Computed values

Crystal  Space group  System  Method  Remark  Highest zone-center phonon frequency [cm⁻¹]
TlHgF3  Pm-3m  -  PBEsol  without LO-TO splitting  401
WS2  -  2D sheet, +0.5% biaxial strain in its plane  PET-OMat-S (machine-learned potential)  without LO-TO splitting  423